The (001) face of tetragonal NdTeCl in P4/nmm, tetragonal (8.0 Å film) was studied in PBEsol+SOC (remark: doubtful: the gap is so narrow that the bands may be crossed or inverted), where its theoretical VBM–CBM gap equals 0.0 eV. monoclinic KNO2 in P21/c, monoclinic was studied in HSE12s, where its theoretical VBM–CBM gap equals 5.0 eV. Within rVV10, a 2D sheet of monoclinic TiMoSe4 in Cm, monoclinic (1 layer) is found to have a theoretical VBM–CBM gap of 0.0 eV. Within DFT-HSE06, the (010) face of orthorhombic InBiTe in Pnma, orthorhombic (8.9 Å film) is found to have a theoretical VBM–CBM gap of 0.5 eV. monoclinic TiTa2Te4 in C2/m, monoclinic was studied in DFT-HSE06, where its theoretical VBM–CBM gap equals 0.0 eV. Within DFT (LDA), tetragonal KYTe4 in P4/nbm, tetragonal is found to have a theoretical VBM–CBM gap of 0.0 eV. orthorhombic MgZnO2 in Pna21, orthorhombic was studied in BEEF-vdW, where its theoretical VBM–CBM gap equals 2.4 eV. In the lab, Mg0.5Zn0.5O (alloy) shows a band gap of 4.5 eV (film, metastable solid solution). Within HSE06+D3(BJ), a 2D sheet of monoclinic Pt3TiTeSe7 in Cm, monoclinic (1 layer) is found to have a theoretical VBM–CBM gap of 1.0 eV. Within HISS, the (101) face of tetragonal Cr3B2 in P4/mbm, tetragonal (7.6 Å film) is found to have a theoretical VBM–CBM gap of 0.0 eV. Experimentally, bulk Cr3B2 (phase not stated) has a band gap of 0 eV (metallic, no gap). Within DFT-PBEsol, the (11-20) surface of Ge5Si4C in R3m (3.8 Å film) is found to have a theoretical VBM–CBM gap of 0.2 eV. The (100) face of orthorhombic Mg3Y2Co2 in Cmmm, orthorhombic (3.7 Å film) was studied in HISS, where its theoretical VBM–CBM gap equals 0.0 eV. rhombohedral Mg5ZnS5Se in R3, rhombohedral was studied in DFT-r2SCAN, where its theoretical VBM–CBM gap equals 3.6 eV. Within DFT-HSE06, monoclinic HgGa2Se2 in C2/m, monoclinic is found to have a theoretical VBM–CBM gap of 1.8 eV. Within DFT-r2SCAN, Ce3UB3C5 in Pmm2 is found to have a theoretical VBM–CBM gap of 0.0 eV. Within DFT-HSE06, the (110) surface of FeP4 in C2221 (8.9 Å film) is found to have a theoretical VBM–CBM gap of 1.8 eV. Experiment gives bulk FeP4 (monoclinic, P21/c) a band gap of 0.32 eV (300 K, thermal gap, twice the resistivity activation energy, resistivity vs temperature). The (10-10) face of trigonal Mo2Zn in P-3m1, trigonal (11.5 Å film) was studied in DFT-HSE06, where its theoretical VBM–CBM gap equals 0.0 eV. monoclinic GeTe in C2/m, monoclinic was studied in HSE06+D3(BJ), where its theoretical VBM–CBM gap equals 0.0 eV. In experiments on GeTe (R3m), the optical gap is 0.5 eV. Within DFT-HSE06, the (100) surface of BaMg2PtAu in I4mm (8.7 Å film) is found to have a theoretical VBM–CBM gap of 0.0 eV. orthorhombic CuInSbS4 in Imma, orthorhombic was studied in DFT-r2SCAN, where its theoretical VBM–CBM gap equals 0.0 eV. Au2Sb in P63/mmc was studied in DFT-HSE06, where its theoretical VBM–CBM gap equals 0.0 eV. rhombohedral Mo6Ni7 in R-3m, rhombohedral was studied in DFT-HSE06, where its theoretical VBM–CBM gap equals 0.0 eV. Within DFT-HSE06, the (11-20) face of trigonal TiMo2 in P-3m1, trigonal (8.8 Å film) is found to have a theoretical VBM–CBM gap of 0.0 eV. The (11-20) face of hexagonal LiCaSn in P-6m2, hexagonal (4.9 Å film) was studied in DFT-PBEsol, where its theoretical VBM–CBM gap equals 0.0 eV. Within HSE12, tetragonal LaPd2GeSb in P4/nmm, tetragonal is found to have a theoretical VBM–CBM gap of 0.0 eV.